Computed values

3-hexyne adsorbed on α-cristobalite SiO2(101) with 2.4 OSiMe3 and 2.4 OH per nm², coverage 0.61 per nm², intact
functional: HSE06-D3//r2SCAN+rVV10
remark: not checked against measurements; distant slab atoms move, so it may depend on the cell's size; one of several forms of this termination; at best metastable, as a reacted form is lower in r2SCAN+rVV10
adsorption energy, defined as E(adsorbate/surface) − E(surface) − E(free adsorbate): -0.74 eV

tricarbonyl(1,3-cyclohexadiene)ruthenium adsorbed on amorphous Al2O3 with 7.2 OH per nm², intact molecule, surface coverage 0.90 nm^-2
functional: r2SCAN+rVV10
remark: not checked against measurements; one small patch, and a learned potential made the glass; the surface is metastable, as it has a lower form
adsorption energy, defined as E(adsorbate/surface) − E(surface) − E(free adsorbate): -0.94 eV